Calculated properties

Calculations on CrNbC2 (chromium niobium carbide) (Pmm2) with HSE06 yield a theoretical VBM–CBM gap of 0.00 eV.
With LC-ωPBE, we obtain for Li2SrI4 (C2/m) (on the lattice of Li2CaI4) a theoretical VBM–CBM gap of 9.84 eV.
With MN12-SX, we obtain for HfMoSe3Te (P3m1) (on the lattice of TiMoSe3Te) a theoretical VBM–CBM gap of 0.00 eV.
Calculations on ZrAs2O6F2 (P-3m1) (at 4 GPa) with GW (G0W0 from HSE06) yield a theoretical VBM–CBM gap of 7.06 eV.